Simulation summary

| Formula | Space group | Functional | Result |
|---|---|---|---|
| AgAuI₂ | C2/m, #12 | PBEsol | shear modulus (Hill average) 6.93 GPa; Young's modulus (Hill average) 17.32 GPa; Poisson's ratio (Hill average) 0.250; longitudinal speed of sound in a polycrystal 1.686 km/s; transverse speed of sound in a polycrystal 0.973 km/s |
| Al₂CoNi₅ | I4/mmm, #139 | MEAM (force field) | shear modulus (Hill average) 94.47 GPa; Young's modulus (Hill average) 242.4 GPa; highest zone-centre vibration of the computed cell 405.3 cm⁻¹; energy of mixing from Ni3Al and Co3Al in the Pm-3m structure -3.651 meV/atom; Poisson's ratio (Hill average) 0.283; longitudinal speed of sound in a polycrystal 6.508 km/s |
| BaHfN₂ | I-42d, #122 | PET-MAD-S 1.6 (machine-learned potential) | shear modulus (Hill average) 29.71 GPa; Young's modulus (Hill average) 80.60 GPa; elastic constant C11 194.8 GPa; elastic constant C12 68.18 GPa; elastic constant C13 79.74 GPa; elastic constant C33 84.31 GPa |
| SSeSn₄Te₂ | R-3m, #166 | PBEsol | shear modulus (Hill average) 30.89 GPa; Young's modulus (Hill average) 77.39 GPa; elastic constant C11 92.71 GPa; elastic constant C12 26.80 GPa; elastic constant C13 39.78 GPa; elastic constant C33 72.05 GPa |
| CdHgSTe | Cm | Stillinger-Weber (force field) | shear modulus (Hill average) 21.07 GPa; Young's modulus (Hill average) 55.63 GPa; Poisson's ratio (Hill average) 0.320; longitudinal speed of sound in a polycrystal 3.435 km/s; transverse speed of sound in a polycrystal 1.767 km/s; elastic Debye temperature 191.6 K |
| Cd₄HgTe₅ | Imm2, #44 | Stillinger-Weber (force field) | shear modulus (Hill average) 18.73 GPa; Young's modulus (Hill average) 49.00 GPa; Poisson's ratio (Hill average) 0.308; longitudinal speed of sound in a polycrystal 3.272 km/s; transverse speed of sound in a polycrystal 1.723 km/s; elastic Debye temperature 177.2 K |
| GaAlP2 | Pmm2 | PET-OMAD-S (machine-learned potential) | shear modulus (Hill average) 43.53 GPa; Young's modulus (Hill average) 110.6 GPa; Poisson's ratio (Hill average) 0.271; Vickers hardness (empirical estimate) 6.573 GPa; longitudinal speed of sound in a polycrystal 6.533 km/s; transverse speed of sound in a polycrystal 3.662 km/s |
| Sc2HfInC | P4/mmm | MACE-MPA-0 (machine-learned potential) | shear modulus (Hill average) 85.12 GPa; Young's modulus (Hill average) 204.1 GPa; elastic constant C11 191.6 GPa; elastic constant C12 58.73 GPa; elastic constant C13 66.27 GPa; elastic constant C33 262.3 GPa |
| LaRu2Si2N | I4/mmm | PET-OMat-S (machine-learned potential) | shear modulus (Hill average) 55.35 GPa; Young's modulus (Hill average) 149.4 GPa; elastic constant C11 220.1 GPa; elastic constant C12 110.1 GPa; elastic constant C13 148.4 GPa; elastic constant C33 256.3 GPa |
| AuKS₂ | Pmmm, #47 | PET-OMat-S (machine-learned potential) | shear modulus (Hill average) 8.92 GPa; Young's modulus (Hill average) 24.00 GPa; Poisson's ratio (Hill average) 0.345; longitudinal speed of sound in a polycrystal 2.878 km/s; transverse speed of sound in a polycrystal 1.401 km/s; elastic Debye temperature 155.4 K |
| ZrAuZn | P63/mmc | PET-OMat-S (machine-learned potential) | shear modulus (Hill average) 53.29 GPa; Young's modulus (Hill average) 139.0 GPa; Poisson's ratio (Hill average) 0.304; longitudinal speed of sound in a polycrystal 4.157 km/s; transverse speed of sound in a polycrystal 2.205 km/s; elastic Debye temperature 280.7 K |
| Al₂GaPt | Cmcm, #63 | SevenNet-l3i5 (machine-learned potential) | shear modulus (Hill average) 13.41 GPa; Young's modulus (Hill average) 38.63 GPa; Poisson's ratio (Hill average) 0.440; longitudinal speed of sound in a polycrystal 3.981 km/s; transverse speed of sound in a polycrystal 1.301 km/s; elastic Debye temperature 172.5 K |